Calculated properties

(11-20)-oriented InAgSeTe surface in R3m, film thickness 8.9 Å by HSE06 -> computed energy band gap 1.0 eV
(10-10)-oriented GaTi$_2$N surface in P6$_3$/mmc, film thickness 10.3 Å by r2SCAN -> work function 4.0 eV